[r2SCAN+rVV10] Fm3̄m Au(111)/P4₁2₁2 MgAs₄(101) junction (remark: this method failed a lab check: work of separation): separation work = 1.21 J/m²
[r2SCAN+rVV10] Pmn21 Cu2CdSiS4(010) on P-3m1 HfSe2(0001): separation work = 0.307 J/m², smallest cross-interface atomic separation = 2.97 Å, interface dipole potential step ΔV = 0.123 eV
[r2SCAN+rVV10] Pm3̄m SrMg(110)/R3̄m PtCoO₂(011̄2) junction: separation work = 2.49 J/m², smallest cross-interface atomic separation = 2.28 Å, contact potential difference = -2.22 eV
[r2SCAN+rVV10] Pm3̄m Na₃OCl(110)/Fd3̄m Ge(110) junction, lattice match 2: separation work = 1.02 J/m², smallest cross-interface atomic separation = 1.77 Å, interface dipole potential step ΔV = -3.07 eV
[r2SCAN+rVV10] R32 Ni3Se2(10-11) on Pm-3m ScPt3(110): separation work = 2.36 J/m², smallest cross-interface atomic separation = 2.41 Å, contact potential difference = -0.200 eV
[r2SCAN+rVV10] Fm-3m CdO(100) on Pm-3m SrTiO3(100): separation work = 1.58 J/m², smallest cross-interface atomic separation = 2.12 Å, interface dipole potential step ΔV = -1.38 eV
[r2SCAN+rVV10] Pm3̄m LaZn(110)/Pm3̄m FeRh(110) junction: separation work = 3.06 J/m², smallest cross-interface atomic separation = 2.53 Å, contact potential difference = -1.63 eV
[r2SCAN+rVV10] Im3̄m Nb(100)/Fm3̄m LaN(100) junction (remark: this method failed a lab check: work of separation): separation work = 2.45 J/m²
[r2SCAN+rVV10] Fm3̄m Au(111)/R3̄c NdAlO₃(0001) junction, lattice match 4 (remark: this method failed a lab check: work of separation): separation work = 0.670 J/m²
[r2SCAN+rVV10] interface between Ag(001) and ZrO₂(101) (tetragonal zirconia structure) (remark: this method failed a lab check: a work of adhesion's change between two substrates): ideal work of separation (W_sep) = 0.720 J/m², work of adhesion (lesser of the work of separation and twice the metal surface energy) = 0.722 J/m², Young's contact angle = 116 deg; vs experiment: Ag on ZrO2: work of adhesion 0.43 J/m² (liquid metal)
[r2SCAN+rVV10] Fm3̄m Ag(111)/P6₃/mmc Hf(101̄1) junction, lattice match 2: separation work = 2.96 J/m², smallest cross-interface atomic separation = 2.71 Å, contact potential difference = 0.675 eV
[r2SCAN+rVV10] Fm3̄m RbH(110)/R3̄m Sb₂Te₃(0001) junction: separation work = 0.217 J/m², smallest cross-interface atomic separation = 3.36 Å, interface dipole potential step ΔV = -1.14 eV
[r2SCAN+rVV10] I4̄2d CuAlTe₂(001)/P6₃/mmc MnTe(101̄0) junction: separation work = 0.638 J/m², smallest cross-interface atomic separation = 2.54 Å, interface dipole potential step ΔV = -0.127 eV
[r2SCAN+rVV10] P3̄m1 Ti₂O(0001)/P6₃/mmc C(0001) junction: separation work = 2.19 J/m², smallest cross-interface atomic separation = 2.20 Å, contact potential difference = 0.386 eV
[r2SCAN+rVV10] interface between Ru(0001) and YTaO₄(010) (M′-fergusonite structure) (remark: this method failed a lab check: a work of adhesion's change between two substrates): ideal work of separation (W_sep) = 0.990 J/m², work of adhesion (lesser of the work of separation and twice the metal surface energy) = 0.986 J/m², Young's contact angle = 134 deg
[r2SCAN+rVV10] Fm3̄m KH(110)/Pm3̄m BaSnO₃(110) junction, lattice match 4: separation work = 0.951 J/m², smallest cross-interface atomic separation = 2.59 Å, interface dipole potential step ΔV = -0.915 eV
[r2SCAN+rVV10] P4̄m2 InGaP₂(100) [zincblende (110)]/F4̄3m GaP(110) junction: separation work = 2.02 J/m², smallest cross-interface atomic separation = 2.33 Å, interface dipole potential step ΔV = 0.123 eV
[r2SCAN+rVV10] R3̄c TeO₃(011̄2)/Fddd RuAl₂(001) junction, lattice match 2: separation work = 3.80 J/m², smallest cross-interface atomic separation = 1.81 Å, interface dipole potential step ΔV = 3.29 eV
[r2SCAN+rVV10] Immm Na₂PtO₂(001)/F4̄3m GaAs(110) junction: separation work = 0.354 J/m², smallest cross-interface atomic separation = 3.13 Å, interface dipole potential step ΔV = -1.01 eV
[r2SCAN+rVV10] I4/mmm In(101) on Cmcm HfTe5(010): separation work = 0.297 J/m², smallest cross-interface atomic separation = 2.96 Å, contact potential difference = -0.614 eV
[r2SCAN+rVV10] Fm-3m PbS(111) on R-3m Sb2Te3(0001): separation work = 0.324 J/m², smallest cross-interface atomic separation = 3.48 Å, interface dipole potential step ΔV = -0.245 eV
[r2SCAN+rVV10] interface between NiAl(110) and Sr-terminated SrHfO₃(101) (orthorhombic perovskite structure) (remark: this method failed a lab check: a work of adhesion's change between two substrates): ideal work of separation (W_sep) = 1.54 J/m², work of adhesion (lesser of the work of separation and twice the metal surface energy) = 1.54 J/m², Young's contact angle = 103 deg
[r2SCAN+rVV10] I4₁/a BaWO₄(001)/Fd3̄m Si(110) junction, lattice match 2: separation work = 0.907 J/m², smallest cross-interface atomic separation = 1.69 Å, interface dipole potential step ΔV = -2.22 eV
[r2SCAN+rVV10] Fm-3m Xe(111) on I41/amd CaCrO4(100): separation work = 0.190 J/m², smallest cross-interface atomic separation = 3.42 Å, interface dipole potential step ΔV = -0.146 eV
[r2SCAN+rVV10] Pm3̄m LaZn(110)/Fm3̄m Al(111) junction: separation work = 1.99 J/m², smallest cross-interface atomic separation = 2.57 Å, contact potential difference = -0.981 eV
[r2SCAN+rVV10] Fm-3m DyH2(111) on F-43m InSb(110) (remark: this method failed a lab check: work of separation): separation work = 1.19 J/m²
[r2SCAN+rVV10] P3̄m1 ZrS₂(0001)/C2/c BiVO₄(110) junction: separation work = 0.264 J/m², smallest cross-interface atomic separation = 2.99 Å, interface dipole potential step ΔV = 0.0392 eV
[r2SCAN+rVV10] P6₃/mmc Mg(0001)/P6₃/mmc Nb₂GaC(0001) junction, lattice match 2: separation work = 2.98 J/m², smallest cross-interface atomic separation = 2.99 Å, contact potential difference = -0.909 eV
[r2SCAN+rVV10] Fm3̄m VH₂(110)/P6₃/mmc AgAlO₂(101̄0) junction (remark: this method failed a lab check: work of separation): separation work = 1.99 J/m²
[r2SCAN+rVV10] P4/mmm BaNb7O9(001) on Fm-3m TiN(100): separation work = 2.56 J/m², smallest cross-interface atomic separation = 2.10 Å, contact potential difference = 0.310 eV
[r2SCAN+rVV10] Fm3̄m Co(111)/Fm3̄m ThGe(100) junction: separation work = 3.05 J/m², smallest cross-interface atomic separation = 2.44 Å, contact potential difference = 1.22 eV
[r2SCAN+rVV10] P4/nmm AcOBr(001)/F4̄3m InP(100) junction: separation work = 0.437 J/m², smallest cross-interface atomic separation = 3.03 Å, interface dipole potential step ΔV = -0.0375 eV